First-principles data

formula; functional; remark; bond dissociation enthalpy, ΔH_298 [kJ mol⁻¹]
gas-phase reaction Si(allyl)Cl3 → SiCl3 + allyl; CCSD(T)//PBE0-D3(BJ); "not checked against measurements; the program warned about an electronic state"; 326.9